short-circuited Al(111)/wurtzite Al0.67Sc0.33N(0001)/Al(111) capacitor, 8 cation planes thick, ordered alloy with zigzag chains of the rarer cation, fcc Al strained to fit the film, abrupt single-domain model, polarized from bottom to top, with one N vacancy in the layer of cation plane 4 from the bottom, one per 55 Å², neutral cell, planes counted from the interface that the polarization points away from by r2SCAN+rVV10 (remark: not checked against measurements; an electrode reconstructed) -> band shift due to the defect at cation plane 7, relative to EF -0.19 eV, band shift due to the defect at cation plane 8, relative to EF -0.04 eV